Computed values

## CrAsS4, freestanding sheet
DFT-PBE results
remark: not the ground state; doubtful: it includes the strain energy of another functional's geometry
formation energy: -0.28 eV atom⁻¹

## lithium(0 0 1) slab [Fm-3m, No. 225], 10.8 Å slab
DFT (LDA) results
remark: doubtful: it includes the strain energy of another functional's geometry
surface energy per unit area: 0.58 J m⁻²

## VCrCl6, freestanding sheet
DFT-PBE results
vacuum work function: 5.82 eV

## hcp copper [P6_3/mmc, No. 194]
optB88-vdW results
calculated VBM–CBM gap: 0.00 eV
measured: Cu (Fm-3m): band gap = 0 eV (a metal, no gap)

## rutile HfO2 [P42/mnm], (110) surface, 13.5 Å film
DFT (r2SCAN) results
calculated VBM–CBM gap: 4.25 eV
measured: bulk HfO2 (monoclinic, P21/c): band gap = 6.0 eV (approximate)

## tantalum diselenide [P6_3/mmc, No. 194], freestanding sheet, 3 ML
PBE+D3(BJ) results
density of states within about 0.2 eV of the Fermi energy: 0.805 states/eV per atom

## niobium monoxide, film, in (110) orientation,, ~8 Å thick
DFT (r2SCAN) results
vacuum work function: 3.25 eV

## As3P [R-3m], (10-11) surface, 5.4 Å film
HSEsol results
calculated VBM–CBM gap: 0.50 eV